Computed values

| Compound | Case | Theory | Remark | In 1s BE shift (initial state only) vs. mean In BE of the defect-free film [eV] | In 1s BE shift (initial state only, same atom, defective minus pristine) [eV] |
|---|---|---|---|---|---|
| amorphous InGaZnO4 of low density (5.53 g/cm³) | In atom (bonded to 6 O; 3.74 Å from the defect) at an O vacancy holding two H (charge 0; as two H on metals; the missing O was bonded to 2 In and 1 Zn; nearest metals In at 2.0 Å, Zn at 2.1 Å, In at 2.1 Å, Zn at 3.6 Å and Zn at 3.6 Å) | DFT (r2SCAN) | not checked against measurements; a learned potential made the glass; with the core hole its sign may differ | 0.27 | -0.10 |
| a-In–Ga–Zn–O with cation ratio In:Ga:Zn = 3:1:2 | In atom (bonded to 5 O; 2.76 Å from the defect) at an O vacancy holding one H (charge -1; as H on metal; the missing O was bonded to 3 In and 1 Zn; nearest metals Zn at 1.7 Å, In at 2.1 Å, In at 2.4 Å, In at 2.5 Å and In at 3.5 Å) | DFT (r2SCAN) | not checked against measurements; a learned potential made the glass; it may ionize in a larger cell; metals trap two of the electrons, and in HSE06 such forms are almost never as stable as charge +1; without the cell's charged background, about 0.2 eV higher per unit of positive charge; with the core hole its sign may differ | 0.62 | 0.09 |
| amorphous In-Ga-Zn oxide (In:Ga:Zn = 4:1:1) | In atom (bonded to 5 O; 3.19 Å from the defect) at an O vacancy (charge 0; the missing O was bonded to 2 In and 1 Ga; nearest metals In at 1.6 Å, In at 1.8 Å, Ga at 2.8 Å, In at 3.2 Å and In at 3.9 Å) | DFT (r2SCAN) | not checked against measurements; a learned potential made the glass; includes a lasting rearrangement of the glass; with the core hole its sign may differ | -0.04 | 0.10 |
| a-In–Ga–Zn–O with cation ratio In:Ga:Zn = 4:2:3 | In atom (bonded to 5 O; 3.81 Å from the defect) at an O vacancy (charge 0; the missing O was bonded to 3 In and 1 Zn; nearest metals In at 1.8 Å, Zn at 1.8 Å, In at 2.5 Å, In at 3.1 Å and Zn at 3.6 Å) | DFT (r2SCAN) | not checked against measurements; a learned potential made the glass; with the core hole its sign may differ | 0.28 | 0.04 |
| amorphous In-Ga-Zn oxide (In:Ga:Zn = 2:1:1) | In atom (bonded to 6 O; 3.48 Å from the defect) at an O vacancy (charge +2; the missing O was bonded to 3 In and 1 Zn; nearest metals Zn at 2.1 Å, In at 2.2 Å, In at 2.8 Å, In at 2.9 Å and Ga at 3.1 Å) | DFT (r2SCAN) | not checked against measurements; a learned potential made the glass; includes a lasting rearrangement of the glass; without the cell's charged background, about 0.2 eV higher per unit of positive charge; with the core hole its sign may differ | -0.04 | 0.14 |
| In-Ga-O in the amorphous phase (In:Ga at. ratio 1:1) | In atom (bonded to 6 O; 3.08 Å from the defect) at interstitial H (charge +1; as a hydroxyl; nearest metals Ga at 2.4 Å, In at 2.7 Å, Ga at 3.0 Å, Ga at 3.0 Å and In at 3.1 Å) | DFT (r2SCAN) | not checked against measurements; a learned potential made the glass; without the cell's charged background, about 0.2 eV higher per unit of positive charge; with the core hole its sign may differ | -0.36 | -0.05 |
| a-In–Ga–Zn–O with cation ratio In:Ga:Zn = 2:2:1 | In atom (with a share of the trapped electrons; neighbours O at 2.17, 2.18, 2.20 and 2.25 Å; nearest metal Ga at 2.64 Å; 2.79 Å from the defect) at interstitial H (charge -1; as a hydroxyl; nearest metals Ga at 2.7 Å, In at 2.7 Å, In at 2.8 Å, In at 2.9 Å and In at 3.1 Å) | DFT (r2SCAN) | not checked against measurements; a learned potential made the glass; metals trap two of the electrons, and in HSE06 such forms are almost never as stable as charge +1; without the cell's charged background, about 0.2 eV higher per unit of positive charge; with the core hole its sign may differ | -0.09 | 0.57 |
| In-Ga-O in the amorphous phase (In:Ga at. ratio 2:1) | In atom (with a share of the trapped electrons; neighbours O at 2.14, 2.18, 2.32, 2.33 and 2.36 Å; nearest metal Ga at 2.64 Å; 5.54 Å from the defect) at an O vacancy holding one H (charge -1; as H on metal; the missing O was bonded to 2 In and 1 Ga; nearest metals In at 1.8 Å, In at 2.2 Å, Ga at 2.9 Å, Ga at 3.2 Å and Ga at 3.2 Å) | DFT (r2SCAN) | not checked against measurements; a learned potential made the glass; it may ionize in a larger cell; metals trap two of the electrons, and in HSE06 such forms are almost never as stable as charge +1; without the cell's charged background, about 0.2 eV higher per unit of positive charge; with the core hole its sign may differ | -0.13 | -0.04 |
| a-In–Ga–Zn–O with cation ratio In:Ga:Zn = 5:1:3 | In atom (bonded to 5 O; 2.70 Å from the defect) at an O vacancy (charge 0; the missing O was bonded to 3 In and 1 Zn; nearest metals In at 1.7 Å, In at 1.9 Å, Zn at 2.2 Å, In at 2.7 Å and In at 3.5 Å) | DFT (r2SCAN) | not checked against measurements; a learned potential made the glass; with the core hole its sign may differ | 0.17 | -0.06 |
| amorphous In-Zn oxide (In:Zn = 1:1) | In atom (with a share of the trapped electrons; neighbours O at 2.16, 2.17 and 2.25 Å; nearest metal In at 2.93 Å; 4.36 Å from the defect) at interstitial H (charge -1; as a hydroxyl; nearest metals Zn at 2.5 Å, In at 2.6 Å, In at 2.7 Å, Zn at 2.8 Å and In at 2.8 Å) | DFT (r2SCAN) | not checked against measurements; a learned potential made the glass; it may ionize in a larger cell; metals trap two of the electrons, and in HSE06 such forms are almost never as stable as charge +1; includes a lasting rearrangement of the glass; without the cell's charged background, about 0.2 eV higher per unit of positive charge; with the core hole its sign may differ | 0.24 | -0.07 |
| a-In–Ga–Zn–O with cation ratio In:Ga:Zn = 2:1:2 | In atom (bonded to 6 O; 3.02 Å from the defect) at interstitial H (charge -1; as a hydroxyl; nearest metals Ga at 2.4 Å, Zn at 2.4 Å, Zn at 2.6 Å, Zn at 2.7 Å and Zn at 2.9 Å) | DFT (r2SCAN) | not checked against measurements; a learned potential made the glass; metals trap two of the electrons, and in HSE06 such forms are almost never as stable as charge +1; includes a lasting rearrangement of the glass; without the cell's charged background, about 0.2 eV higher per unit of positive charge; with the core hole its sign may differ | 0.17 | 0.23 |
| In-Ga-O in the amorphous phase (In:Ga at. ratio 3:1) | In atom (bonded to 6 O; to 5 O without the defect; 2.64 Å from the defect) at an O vacancy (charge +2; the missing O was bonded to 3 In; nearest metals In at 2.3 Å, In at 2.5 Å, In at 2.6 Å, In at 2.6 Å and Ga at 3.5 Å) | DFT (r2SCAN) | not checked against measurements; a learned potential made the glass; without the cell's charged background, about 0.2 eV higher per unit of positive charge; with the core hole its sign may differ | -0.18 | -0.19 |